Formula, Case, Method, Remark, Result
clean α-Al₂O₃(11̄02) slab, "C atom (bonded to H, N and C; one of 2 alike) of intact adsorbed pyridine, coverage 0.82 × 10¹⁴ cm⁻²", HSE06 ΔSCF on r2SCAN+rVV10 geometries, "not checked against measurements; less sure, as electrons probably drifted into a level that the hole pulls down", "C 1s core-level shift relative to the C bonded to H, N and C in gas-phase pyridine 0.31 eV"
unterminated 4H-SiC(112̄0) surface, "C atom (in C2H3O2; bonded to 3 H and C) of reacted acetic acid (split into C2H3O2 (on C and Si) and H (on C)), coverage 0.93 × 10¹⁴ cm⁻²", r2SCAN ΔSCF on r2SCAN+rVV10 geometries, not checked against measurements; other products may be lower, "C 1s binding energy shift relative to C bonded to 3 H and C in gas-phase AcOH -1.80 eV; C 1s chemical shift in the initial-state approximation, referenced to carbon bonded to 3 H and one C in the free AcOH molecule -0.03 eV; core-hole screening contribution to the C 1s binding energy shift with respect to C bound to 3 H and another C in gaseous AcOH -1.77 eV"
clean Co(0001), "C atom (bonded to H and 2 C, and to 3 Co of the surface) of intact adsorbed CoCp2, coverage 1.19 × 10¹⁴ cm⁻²", RPBE ΔSCF on r2SCAN+rVV10 geometries, "not checked against measurements; partly dissociated, with a bond stretched by over 18%; at best metastable, as a reacted form is lower", EB(C 1s) + Φ(adsorbate-free surface) − EB(C 1s of C bonded to 4 H in gas-phase CH₄) -1.49 eV
beta-Si₃N₄ (0001) (clean surface), "C atom (in C5HF6O2; bonded to H and 2 C, and to Si of the surface) of reacted hexafluoroacetylacetone (enol) (split into C5HF6O2 (on N and Si) and H (on N)), coverage 0.67 × 10¹⁴ cm⁻²", HSE06 ΔSCF on r2SCAN+rVV10 geometries, "not checked against measurements; the surface is metastable, as it has a lower form; other products may be lower", shift in carbon 1s binding energy from that of carbon bonded to hydrogen and 2 carbon atoms in hexafluoroacetylacetone vapour -1.53 eV
clean C54 TiSi₂(001) surface, "C atom (bonded to O and Mo, and to Ti of the surface) of intact adsorbed Mo(CO)6, coverage 0.64 × 10¹⁴ cm⁻²", PBEsol ΔSCF on r2SCAN+rVV10 geometries, "not checked against measurements; the thin slab distorts; the surface is metastable, as it has a lower form; at best metastable, as a reacted form is lower", C 1s core-level shift (work function of the adsorbate-free surface added) with respect to C bound to O and Mo in gaseous molybdenum hexacarbonyl -3.88 eV
4H-SiC with SiO₂ films on its polar faces, C atom (bonded to 3 Si at 1.79 to 1.80 Å; 2.4 Å from the defect's centre; 1.0 Å into the 4H-SiC from the interface at the Si face (0001) of 4H-SiC) at a Si vacancy with added 2 H (charge -1; spin moment 1 μB; 3.4 Å into the 4H-SiC from the interface at the Si face (0001) of 4H-SiC) in a stack, PBEsol ΔSCF on HSE06 geometries, atoms' shifts narrowly missed their lab check; one small model of the interface; the mean of any spin-split line, C 1s chemical shift relative to the same atom in the absence of the defect -1.98 eV
clean Ru(0001), "C atom (bonded to H and 2 C, and to Ru of the surface; one of 2 alike) of intact adsorbed pyridine, coverage 0.99 × 10¹⁴ cm⁻²", r2SCAN ΔSCF on r2SCAN+rVV10 geometries, not checked against measurements, "core-level C 1s binding-energy shift (relative to C bonded to H and 2 C in gaseous pyridine, the lower in binding energy of 2 such, after adding the adsorbate-free surface's work function) -1.41 eV; initial-state part of the C 1s shift (relative to C bonded to H and 2 C in gaseous pyridine, the lower in binding energy of 2 such, after adding the adsorbate-free surface's work function) 1.48 eV; final-state (screening) part of the C 1s shift (relative to C bonded to H and 2 C in gaseous pyridine, the lower in binding energy of 2 such, after adding the adsorbate-free surface's work function) -2.89 eV"
hydroxylated (1̄11) surface of monoclinic HfO₂ with 2.3 terminal and 2.3 bridging OH groups per nm², "C atom (in C12H15HfO; bonded to H, 2 C and Hf; one of 8 alike) of the adsorbed product of the step O-Hf(MeCp)2(OMe)* + H2O → O-Hf(MeCp)2(OH)* + MeOH (earlier: Hf(MeCp)2Me(OMe) binds at O-H and loses Me as CH4), coverage 0.76 × 10¹⁴ cm⁻²", r2SCAN ΔSCF on r2SCAN+rVV10 geometries, not checked against measurements; the product may have lower forms, "core-level C 1s binding-energy shift (relative to C bonded to H, 2 C and Hf in gaseous Hf(MeCp)2Me(OMe), a mean over 4 such atoms) -0.05 eV; initial-state part of the C 1s shift (relative to C bonded to H, 2 C and Hf in gaseous Hf(MeCp)2Me(OMe), a mean over 4 such atoms) 0.82 eV; final-state (screening) part of the C 1s shift (relative to C bonded to H, 2 C and Hf in gaseous Hf(MeCp)2Me(OMe), a mean over 4 such atoms) -0.87 eV"
clean Al(111), "C atom (in C5H7CuO2; bonded to O and 2 C; one of 2 alike) of the adsorbed product of the step Cu(acac)2 → Cu(acac)* + acac*, coverage 0.91 × 10¹⁴ cm⁻²", PBEsol ΔSCF on r2SCAN+rVV10 geometries, "not checked against measurements; the product may have lower forms; a charge-transfer final state, so the main line may lie higher", EB(C 1s) + Φ(adsorbate-free surface) − EB(C 1s of C bonded to 4 H in gas-phase CH₄) -0.72 eV
α-cristobalite SiO₂(101) with 4.9 Q³ silanols/nm², "C atom (in C4H12NO3Si; bonded to 3 H and C; one of 2 alike) of the adsorbed product of the step O-SiH2(NEt2)* + O3 → O-SiH(NEt2)(OOOH)* (earlier: SiH2(NEt2)2 binds at O-H and loses NEt2 as HNEt2), coverage 0.61 × 10¹⁴ cm⁻²", HSE06 ΔSCF on r2SCAN+rVV10 geometries, not checked against measurements; the product may have lower forms, C 1s binding energy shift vs. C bonded to 3 H and C in gas-phase BDEAS 0.04 eV
"clean, dimerized Si₀.₅Ge₀.₅(100) with p(2x2) dimer buckling", "C atom (bonded to 3 H and N; one of 4 alike) of intact adsorbed SiMe2(NMe2)2, coverage 0.82 × 10¹⁴ cm⁻²", PBEsol ΔSCF on r2SCAN+rVV10 geometries, "not checked against measurements; one random arrangement of the alloy; at best metastable, as a reacted form is lower", ΔEb(C 1s) vs. C bound to 3 H and one N in gaseous (CH3)2Si[N(CH3)2]2 0.72 eV
hydroxylated monoclinic ZrO₂(1̄11) surface (4.5 bridging OH/nm²), "C atom (bonded to 2 H, N and C; one of 3 alike) of intact adsorbed NEt3, coverage 0.75 × 10¹⁴ cm⁻²", HSE06 ΔSCF on r2SCAN+rVV10 geometries, not checked against measurements, "core-level C 1s binding-energy shift (relative to C bonded to 2 H, N and C in gaseous NEt3) -0.66 eV"